DFT results

Ra5ScO6 (C2/m) by DFT (r2SCAN) -> volumetric mass density 8.59 g/cm^3, formation energy ΔE_cp relative to the most competing phases 139 meV atom⁻¹, cohesion energy 4.96 eV per atom, DOS at E_F 0.18 per eV per atom
PdSnSe2 (101) (Pmn2_1) by RPBE -> RPBE ΔE_ads(*O) 1.48 eV, RPBE adsorption energy of CO -0.26 eV, RPBE adsorption energy of O relative to that of CO 1.738 eV